According to BEEF-vdW, Zr4S5Te3 (P3m1, No. 156) has a formation energy of -1.3 eV per atom.